1. the reaction CCHCHCO* → CHCHC* + CO* on Ir(100): rev-vdW-DF2 (remark: this method missed its lab check) activation energy from the adsorbed reactant 0.79 eV
2. the reaction Hf(cyclo[C(CH2)CHCHCHCH])* → Hf* + cyclo[C(CH2)CHCHCHCH]* on Hf/N-terminated HfN(100): rev-vdW-DF2 (remark: this method missed its lab check; DFT didn't follow the whole path) activation energy from the adsorbed reactant 1.75 eV
3. surface reaction H2(ad) → 2 H(ad) on Ru(0001) with coadsorbed CH3 (6.9 nm⁻²), A = 1.02 nm²: optB88-vdW//rev-vdW-DF2 (remark: the same calculation in rev-vdW-DF2 missed its lab check on clean surfaces' barriers) activation energy from the adsorbed reactant 0.03 eV, reverse activation barrier from the separately adsorbed products 0.29 eV, transition-state energy relative to the gas-phase reactant -0.34 eV, change in transition-state energy from the clean surface, with both energies relative to the gas 0.05 eV
4. bond scission step CoCl2* → CoCl* + Cl* on the Al/Co-terminated (110) facet of CoAl decorated with Al adatoms at 14.3 nm⁻², A = 0.91 nm²: rev-vdW-DF2 (remark: this method missed its lab check on clean surfaces' barriers; an adsorbed state may be short-lived; it may split as it lands) activation energy from the adsorbed reactant 0.27 eV